Computed values

Mo((CH3)3CN)2(N(CH3)2)2 adsorbed on Mo(321) precovered with 5.4 Si per nm², surface cell area 1.67 nm² by RPBE//rev-vdW-DF2 (remark: the same calculation in rev-vdW-DF2 missed its lab check on clean surfaces; an adsorbed state may be short-lived; the clean surface was searched harder than the layer) → change in adsorption energy from the clean surface (positive if weaker) 1.91 eV
monoclinic ZrO2, substitutional Cl impurity at the O site adjacent to a substitutional Sc impurity at the Zr site, charge 0, on the O site with 3 Zr at 2.05 to 2.16 Å, atom: O with 3 Zr at 2.15 to 2.26 Å and 1 Sc at 2.20 Å, 2.2 Å from the defect by r2SCAN ΔSCF (remark: such values missed their lab check) → core-level O 1s binding-energy shift (relative to the same site in the perfect crystal) -0.31 eV, core-level O 1s binding-energy shift (relative to the mean over O's sites in the perfect crystal) -0.09 eV, initial-state part of the O 1s shift (relative to the same site in the perfect crystal) -0.28 eV, final-state (screening) part of the O 1s shift (relative to the same site in the perfect crystal) -0.03 eV
SiMe3(NHSiMe3) adsorbed on Si(111), with one Cl on each top Si atom, coverage 0.87 per nm², intact by HSE06-D3//r2SCAN+rVV10 (remark: not checked against measurements) → adsorption energy (negative if bound) -0.55 eV
interstitial H in non-crystalline In-Sc oxide of metal ratio In:Sc = 5:1, EF = E_CBM, μ = ½E(H2) by DD-PBE0 (remark: a learned potential made the glass; not checked against measurements) → standard deviation over sites of the formation energy (charge +1) 0.11 eV, standard deviation over sites of the formation energy (charge -1, counting only the hydride at -1) 0.34 eV
amorphous HfOF2, reaction Hf* + 4 F* + Hacac(g) → Hf vacancy + HfF3(acac)(g) + HF(g) at a top Hf atom (originally bonded to 6 F), 1.39 nm² surface cell by r2SCAN+rVV10 (remark: this method missed its lab check on which materials etch; one site of one small amorphous model) → overall reaction energy per atom removed 2.65 eV
subsurface interstitial B under the Ni/Si-terminated NiSi(010) surface, axes b < a < c, 1.7 B atoms/nm², most stable site 2.15 to 4.3 Å deep by rev-vdW-DF2 → largest displacement of a host atom 0.30 Å, strain energy of the host lattice 0.70 eV
cubic ordered Mg0.75Cd0.25Te in P-43m, interstitial P, ordered phase of the alloy by r2SCAN+rVV10 → distance from the P atom to its nearest neighbour, Cd (charge +1) 2.50 Å, distance from the P atom to its nearest neighbour, Te (charge 0) 2.43 Å, distance from the P atom to its nearest neighbour, Cd (charge -1) 2.48 Å
cubic CaF2 in Fm-3m, substitutional Ti impurity at the Ca site adjacent to a vacant Ca site, most stable configuration on the diffusion path by HSE (remark: a rival form or path lies close; not checked against measurements) → lowest principal value of the elastic dipole (positive if it expands the crystal) (charge 0) 2.0 eV, middle principal value of the elastic dipole (positive if it expands the crystal) (charge 0) 3.7 eV, highest principal value of the elastic dipole (positive if it expands the crystal) (charge 0) 7.1 eV
hexagonal La2O3 in P-3m1, Cr on La's site, charge -2, spin 5/2, about C1 symmetry, nucleus: O with 4 La at 2.33 to 2.65 Å, 2.89 Å from the atom with the most spin by HSE (remark: this charge is never the stable one; the ground state is unsure) → net p spin on the atom (in its PAW sphere) 0.022 electrons
amorphous In-Ga oxide (In:Ga = 1:5), O atom (bonded to 3 Ga; 2.86 Å from the defect) at an O vacancy (charge +2; the missing O was bonded to 1 In and 2 Ga; nearest metals In at 2.3 Å, Ga at 2.5 Å, Ga at 2.9 Å, Ga at 3.1 Å and Ga at 3.3 Å) by r²SCAN (remark: such values missed their lab check; a learned potential made the glass; includes a lasting rearrangement of the glass) → quadrupole coupling C_Q of ¹⁷O 4.09 MHz, field-gradient asymmetry η 0.52
amorphous Ga2O3, Ga atom (bonded to 6 O; 3.80 Å from the defect) at an O vacancy holding one H (charge +1; as H on metal; the missing O was bonded to 3 Ga; nearest metals Ga at 2.0 Å, Ga at 2.0 Å, Ga at 2.2 Å, Ga at 3.1 Å and Ga at 3.3 Å) by LAK on r2SCAN geometries (remark: such values missed their lab check; a learned potential made the glass; the sign means little, as η is near 1) → quadrupole coupling C_Q of ⁷¹Ga 7.5 MHz
shorted Hf0.5Zr0.5O2-based FeCAP (Pca21 phase, (001) orientation) with CoSi2(001) electrodes terminated by silicon, 8 cation planes thick, ordered alloy, fluorite-type CoSi2 strained to fit the film, abrupt single-domain model, polarization counted from cubic fluorite, with 1/2 N added for each outermost cation at its top interface, polarized away from the top interface, at the interface that the polarization points toward by r2SCAN+rVV10 (remark: not checked against measurements; the electrode is strained by up to 5.1%) → distance from the film's outermost cations to the electrode's first plane 2.30 Å, buckling of the electrode's first plane 0.06 Å, Bader charge of the nearer half of the electrode 1.51 e/nm², mean Bader charge of the film's outermost O -1.49 e, greatest height of the film's O beyond its outermost cations 0.60 Å
CH3CCHC(CH3)O* dissociation to CH3CCHCCH3* + O* on the CoSi2(110) surface exposing both Co and Si by rev-vdW-DF2 (remark: not checked against measurements) → reaction energy (each species adsorbed separately) -1.58 eV
tetragonal SrTiO3, substitutional Mg impurity at the Ti site adjacent to interstitial H, charge -1, Cs symmetry, local vibrational mode: the 3rd highest of 3, a bend or wag of H across its bond to O by r²SCAN (remark: the perfect host has unstable modes in r2SCAN) → share of the mode's kinetic energy (on the defect's H) 0.96, angle of the motion from the c axis (for the defect's H) 74 degrees
aqueous conversion of [CuBr2(H2O)3] (square pyramidal, doublet) to [CuBr2(H2O)4] (octahedral, doublet), reaction balanced with liquid water by r2SCAN-D4/SMD//B3LYP-D4 with no outer waters (remark: not checked against measurements) → standard Gibbs energy change at 25 °C 10.8 kJ/mol
partially F-terminated AlN(0001) (three F to every four top Al atoms), surface F atom (bonded to Al, and to In of the adsorbate; 0.1 Å below the adsorbate-free surface's top heavy atom; one of 2 alike) beside reacted InMe3 (split into C2H6In (on Al and F) and CH3 (on Al)), θ = 1.00 nm⁻² by r2SCAN ΔSCF on r2SCAN+rVV10 geometries (remark: its lab check passed, but had no case like this; the slab has an unscreened polarization field; the slab's own field lowers the top's lines by roughly 0.55 eV against the substrate's; other products may be lower) → core-level F 1s binding energy (from the vacuum level of the adsorbate-free surface, calibrated to one measured line) 691.86 eV